1. CsAu2Zn in R-3m, wavelength: 633, thickness: 10: r2SCAN+rVV10, from the optical spectrum plasma energy of the free electrons 4.72 eV
2. TiFeRu2 in Fm-3m: r2SCAN meta-GGA density 9.21 g/cm³, energy above competing phases 43 meV/atom, cohesive energy 5.86 eV/atom, states at Fermi level 0.80 per eV per atom
3. spinel magnesium orthosilicate: a calculation of effective masses (r2SCAN on HSE06's structure, without spin-orbit coupling) mean hole mass 4.26 mₑ, density-of-states mass of the electrons 0.41 mₑ, electron mass in the lightest direction 0.41 mₑ, electron mass in the heaviest direction 0.41 mₑ, electrons' distance to the next band at their edge 1.93 eV, density-of-states mass of the holes 23.09 mₑ
4. Re2Cu8Al5 in I4/mmm, wavelength: 633, thickness: 10: r2SCAN+rVV10 least plasma energy over polarisations 1.96 eV, reflectance at 633 nm 56 %, plasmonic quality −ε1/ε2 at 633 nm 0.33, lightness L* 75, redness a* 6, yellowness b* 4
5. monoclinic germanium arsenide: r2SCAN+rVV10 static permittivity 13.9
6. Rb6Zn2Te7 in Cmmm: r2SCAN+rVV10 density 4.22 g/cm³, energy above competing phases 71 meV/atom, cohesive energy 2.64 eV/atom
7. ZnAu(CN)3 in Ima2: r2SCAN meta-GGA computed least direct gap 4.56 eV
8. LaAl4 in I4/mmm: PBEsol with the coupling to phonons Sommerfeld coefficient γ 8.69 mJ/(mol K²)
9. ScPdH in P4/mmm: r2SCAN meta-GGA density 6.60 g/cm³, energy above competing phases 167 meV/atom, cohesive energy 4.15 eV/atom, states at Fermi level 0.51 per eV per atom
10. CaIrSi2 in Cmcm: isotropic Eliashberg theory in r2SCAN superconducting temperature by isotropic Eliashberg theory in r2SCAN 3.3 K
11. calcium nitride chloride in R-3m: GW (G₀W₀@r2SCAN) computed band gap 4.19 eV
12. ZrV2H3 in Cc: r2SCAN meta-GGA computed band gap 0.00 eV
13. LuScRh2 in Fm-3m: DFT (PBEsol) resistivity at 300 K of a square wire 8 nm wide, with spin-orbit coupling 20.1 μΩ cm
14. Mg2Zr2S5 in P-3m1: r2SCAN meta-GGA density 3.68 g/cm³, energy above competing phases 130 meV/atom, cohesive energy 4.94 eV/atom, states at Fermi level 0.51 per eV per atom
15. CsBaLaF6 in I4mm: HSE06 hybrid DFT computed band gap 7.38 eV
16. Cs2TlBiBr6 in P2_1/c, temperature: 300, bands: hse06, carriers: holes, doping: 19: r2SCAN's bands fitted to HSE06's (with spin-orbit coupling) band gap of the bands used, in HSE06 with spin-orbit coupling 1.45 eV
17. NiAsP in P2_13: r2SCAN meta-GGA share of sunlight that a flat surface absorbs 43 %, plasmonic quality −ε1/ε2 at 633 nm 0.00, reflectance at 633 nm 57 %, transmittance of daylight through a film 10 nm thick 10 %, contrast of the reflectance between polarisations at 633 nm 0 points, ratio of the second-greatest to the greatest of the three principal plasma energies 1
18. Cu2Ge3As4 in I-4m2: r2SCAN meta-GGA energy of formation -0.02 eV per atom
19. Ag3I2Cl in Imm2: HSE06 hybrid DFT computed least direct gap 2.47 eV
20. MgZn2P2 in P-3m1: r2SCAN with independent particles and HSE06's gap, where absorption reaches 1 per μm (remark: by direct transitions alone, 1.50 eV above the indirect gap) photon energy at which absorption reaches 1 per μm 2.74 eV
21. Rb2ZrTe2Se in Cmc2_1: r2SCAN+rVV10 density 4.12 g/cm³, energy above competing phases 34 meV/atom, cohesive energy 3.86 eV/atom
22. Cu2ZnSiTe4 in Pm: r2SCAN+rVV10 volume 26.3 Å³ per atom
23. CsLiH2 in P4/mmm: r2SCAN meta-GGA computed band gap 0.96 eV
24. ilmenite-type cadmium metagermanate: r2SCAN with independent particles and HSE06's gap, at long wavelengths long-wave birefringence by independent particles 0.013, long-wave refractive index by independent particles 1.97